DFT results

MgBe4SSe4 (R3m), +1% biaxial strain in the (10-10) plane
functional: PBEsol
mean electron mass: 0.38 electron masses

15R-zinc monosulfide, uniaxial strain ∥ [0001]: -1.5%
functional: vdW-DF-C09
mean electron mass: 0.16 electron masses
experiment: unstrained ZnS (phase not stated): electron mass = 0.28 m_e (300 K)

tungsten(IV) sulfide (No. 187), +1.5% biaxial strain in (0001), no Poisson relaxation
functional: rev-vdW-DF2
remark: doubtful
mean electron mass: 0.45 electron masses

ordered Ba₀.₂₅Ca₀.₇₅Te (No. 65)
functional: mBJ
remark: doubtful
mean electron mass: 0.43 electron masses

barium platinate (No. 194)
functional: PBEsol
mean electron mass: 0.88 electron masses

lanthanum zirconium oxide (No. 12), (001) in-plane biaxial strain of +3%
functional: PBEsol
mean electron mass: 0.54 electron masses

ordered Mg₀.₅Hg₀.₅Te (No. 31), +1.5% strain along [010], no Poisson relaxation
functional: HSE06
mean electron mass: 0.11 electron masses

indium(II) selenide, two-dimensional crystal, uniaxially strained by +1.6% along a shortest lattice vector, transverse dimensions unchanged
functional: GLLB-SC
mean electron mass: 0.20 electron masses